With the Boltzmann equation for a metal (r2SCAN, scaled by Ziman's formula, with PBEsol's spin-orbit correction), we obtain for AuInAl (space group P4/nmm) a Ziman resistivity ρe-ph at T = 77 K (r²SCAN plus SOC correction, if any) of 1.40 μΩ-cm.
Calculations on TlCa2IrO6 (space group C2/m, #12) with r²SCAN yield a rigidity modulus of 38 GPa and a Young's modulus of elasticity of 104 GPa.